Computed values

TiMo7 (P4/mmm); isotropic Eliashberg theory in r2SCAN; superconducting critical temperature T_c from the isotropic Eliashberg equations: 0.0 K
Ti6Si2B (P-62m); isotropic Eliashberg theory in r2SCAN; superconducting critical temperature T_c from the isotropic Eliashberg equations: 0.0 K
Zr3AlN (Cmcm); isotropic Eliashberg theory in r2SCAN; superconducting critical temperature T_c from the isotropic Eliashberg equations: 0.2 K
Mg6Pd (Cmcm); isotropic Eliashberg theory in r2SCAN; superconducting critical temperature T_c from the isotropic Eliashberg equations: 0.0 K
Ti3Co3Al (Cmcm); isotropic Eliashberg theory in r2SCAN; superconducting critical temperature T_c from the isotropic Eliashberg equations: 0.5 K
TaV2C (P4/nmm); isotropic Eliashberg theory in PBEsol; superconducting critical temperature T_c from the isotropic Eliashberg equations: 2.0 K
Nb5GaB2 (I4/mcm); isotropic Eliashberg theory in r2SCAN; superconducting critical temperature T_c from the isotropic Eliashberg equations: 0.0 K
Ti5O (C2/c); isotropic Eliashberg theory in r2SCAN; superconducting critical temperature T_c from the isotropic Eliashberg equations: 1.0 K